Calculated properties

We ran r2SCAN+rVV10 on triclinic Y6FeBr10 [P-1] and found that its Y 4d orbital occupancy per atom is 1.9, its occupied Y 4d band center relative to the valence band maximum is -2.98 eV, its Fe 3d orbital occupancy per atom is 7.0, its occupied Fe 3d band center relative to the valence band maximum is -1.36 eV, its Br 4p orbital occupancy per atom is 5.4 and its occupied Br 4p band center relative to the valence band maximum is -4.86 eV.
We ran r²SCAN on CaSn3O(PO4)3 [P21/m] and found that its O 2p orbital occupancy per atom is 4.9 and its E_F-referenced center of mass of the occupied O 2p partial DOS is -5.79 eV.
We ran r2SCAN+rVV10 on cubic K6YbBr8 [Fm-3m] and found that its K 3p orbital occupancy per atom is 5.8, its occupied K 3p band center relative to the valence band maximum is -15.96 eV, its Yb 5d orbital occupancy per atom is 1.0, its occupied Yb 5d band center relative to the valence band maximum is -5.49 eV, its Yb 4f orbital occupancy per atom is 14 and its occupied Yb 4f band center relative to the valence band maximum is -0.01 eV.
When monoclinic Y4Fe4In [C2/m] is calculated with r²SCAN, the Y 4d orbital occupancy per atom is 2.1, the E_F-referenced center of mass of the occupied Y 4d partial DOS is -1.69 eV, the Fe 3d orbital occupancy per atom is 6.8, the E_F-referenced center of mass of the occupied Fe 3d partial DOS is -2.28 eV, the In 5s orbital occupancy per atom is 1.2 and the E_F-referenced center of mass of the occupied In 5s partial DOS is -6.16 eV.
When orthorhombic YAg4Si2 [Cmmm] is calculated with r²SCAN, the Y 4d orbital occupancy per atom is 2.2, the E_F-referenced center of mass of the occupied Y 4d partial DOS is -2.70 eV, the Ag 4d orbital occupancy per atom is 9.8, the E_F-referenced center of mass of the occupied Ag 4d partial DOS is -5.27 eV, the Si 3p orbital occupancy per atom is 3.2 and the E_F-referenced center of mass of the occupied Si 3p partial DOS is -3.64 eV.
We ran r2SCAN+rVV10 on monoclinic C8H8CoN4O2S2 [P21/c] and found that its N 2p orbital occupancy per atom is 3.0, its occupied N 2p band center relative to the valence band maximum is -5.68 eV, its H 1s orbital occupancy per atom is 0.6, its occupied H 1s band center relative to the valence band maximum is -6.27 eV, its S 3p orbital occupancy per atom is 4.3 and its occupied S 3p band center relative to the valence band maximum is -2.80 eV.
When α-potassium lutetium tungstate is calculated with r²SCAN, the K 3p orbital occupancy per atom is 6.0, the occupied K 3p band center relative to the valence band maximum is -10.88 eV, the Lu 5d orbital occupancy per atom is 1.1, the occupied Lu 5d band center relative to the valence band maximum is -2.73 eV, the Lu 4f orbital occupancy per atom is 14 and the occupied Lu 4f band center relative to the valence band maximum is -1.45 eV.
When C7H3AgN2O2S [P21/c] is calculated with r2SCAN+rVV10, the N 2p orbital occupancy per atom is 3.2, the occupied N 2p band center relative to the valence band maximum is -5.23 eV, the H 1s orbital occupancy per atom is 0.7, the occupied H 1s band center relative to the valence band maximum is -6.15 eV, the S 3p orbital occupancy per atom is 3.5 and the occupied S 3p band center relative to the valence band maximum is -4.23 eV.